Simulation summary

Be2F6Hg (C2/c, No. 15) was studied in r2SCAN+rVV10, where its CBM effective mass equals 0.82 m_0.